LDA gives AlGaIn2N4 (Cm) a ΔE_mix vs. Cm Ga3AlN4 and Cm In3AlN4 of 24.57 meV per atom.